We ran r2SCAN+rVV10 on ZnMoO2F4 (space group Pmn21) and found that its volume per atom is 13 Å3/atom.

We ran r2SCAN on Na2La2Cu(BO3)3 (space group Amm2) and found that its volume per atom is 13 Å3/atom.

We ran r2SCAN on AgPbRu2O7 (space group Imma) and found that its volume per atom is 12 Å3/atom.

We ran HSE06 on La7ScTi8Sb8O48 (space group P312) and found that its volume per atom is 13 Å3/atom.

We ran HSE06 on Ag2BiCuAl4O12 (space group Immm) and found that its volume per atom is 10 Å3/atom.

We ran r2SCAN on CaLaRuSn (space group Pnma) and found that its volume per atom is 26 Å3/atom.

When Ag8Cu8AuAl15S32 (space group P-4) is calculated with r2SCANh, the volume per atom is 20 Å3/atom.

We ran r2SCAN on IrV3O9 (space group P-6c2) and found that its volume per atom is 17 Å3/atom.

We ran r2SCAN on Pt4Cu3Sb (space group I4/mmm) and found that its volume per atom is 14 Å3/atom.

We ran r2SCAN on Y2Zr5O13 (space group P1) and found that its volume per atom is 12 Å3/atom.

We ran r2SCAN on potassium metatitanate (space group Cc) and found that its volume per atom is 18 Å3/atom.

When LaNiAl (space group Pnma) is calculated with r2SCAN, the volume per atom is 20 Å3/atom.

We ran r2SCAN on CsC8 (space group Fddd) and found that its volume per atom is 14 Å3/atom.

When CsSi3BP4 (space group P2_1/m) is calculated with vdW-DF-cx, the volume per atom is 21 Å3/atom.

We ran r2SCAN+D4 on TaNb8C3P5SBr (space group P3m1) and found that its volume per atom is 15 Å3/atom.

When CsSc2Zr5N8 (space group P-6m2) is calculated with r2SCAN+rVV10, the volume per atom is 13 Å3/atom.

We ran r2SCAN on Ti2Mo2N5 (space group C2/m) and found that its volume per atom is 10 Å3/atom.

When nickel(III) oxide (space group C2/m) is calculated with r2SCAN+U, the volume per atom is 10 Å3/atom.

We ran r2SCAN on LuAu3O6 (space group P3_121) and found that its volume per atom is 14 Å3/atom.

We ran r2SCAN on Sm(CN2)Cl (space group P2_1/m) and found that its volume per atom is 15 Å3/atom.

We ran r2SCAN+rVV10 on niobium trisulfide (space group P2_1/m) and found that its volume per atom is 19 Å3/atom.

When HfCd (space group P4mm) is calculated with r2SCAN, the volume per atom is 21 Å3/atom.

We ran r2SCAN on KSc2Hf3B8O2 (space group R-3m) and found that its volume per atom is 11 Å3/atom.

When ordered Mg0.5HgZn0.5Ga3As3Se2 (space group Pm) is calculated with r2SCAN+rVV10, the volume per atom is 24 Å3/atom.